Computed values

With r²SCAN, we obtain for the (110) surface plane of L21 Ru2TiSn (8.8 Å slab) an average nearest-neighbor distance of 2.590 Å, a distance between the top and bottom atomic planes of the slab of 7.154 Å and a minimum atomic pair distance r_min of 2.537 Å.

With GGA-PBEsol, we obtain for the (11-20) surface plane of AuAg in P-6m2 (5.7 Å slab) an average nearest-neighbor distance of 2.737 Å, a distance between the top and bottom atomic planes of the slab of 4.166 Å and a minimum atomic pair distance r_min of 2.688 Å.

With GGA-PBEsol, we obtain for the (010) surface plane of In3P2Sb in Imm2 (12.9 Å slab) an average nearest-neighbor distance of 2.580 Å, a distance between the top and bottom atomic planes of the slab of 11.27 Å and a minimum atomic pair distance r_min of 2.535 Å.

Calculations on the (100) surface plane of B19 TiPt (13.7 Å slab) with GGA-PBEsol yield an average nearest-neighbor distance of 2.658 Å, a distance between the top and bottom atomic planes of the slab of 11.56 Å and a minimum atomic pair distance r_min of 2.597 Å.

Calculations on the (11-20) surface of TaNbN2 in P-6m2 (7.4 Å film) with GGA-PBEsol yield an average nearest-neighbor distance of 2.091 Å, a distance between the top and bottom atomic planes of the slab of 5.861 Å and a minimum atomic pair distance r_min of 2.000 Å.

With GGA-PBEsol, we obtain for a (11-20) film of AlBN2 (about 7 Å thick ({110} on the underlying cubic axes), with Sb for the outermost Al) an average nearest-neighbor distance of 1.619 Å, a distance between the outermost atomic planes of 6.739 Å and a minimum distance d_min from a substitution site to any atom in the rest of the slab of 2.046 Å.

With GGA-PBE, we obtain for a thin (100)-oriented layer of CoAl6 (thickness ≈ 9 Å, indexed as {310} in the underlying cubic cell, Ru substituted for the outermost Al) an average nearest-neighbor distance of 2.478 Å, a distance between the outermost atomic planes of 6.420 Å and a minimum distance d_min from a substitution site to any atom in the rest of the slab of 2.414 Å.

With rev-vdW-DF2, we obtain for a sheet of PbBr2 in Pnma (3 layers) an average nearest-neighbor distance of 3.048 Å, a distance between the outermost atomic planes of 16.58 Å and an average layer-to-layer distance of 6.585 Å.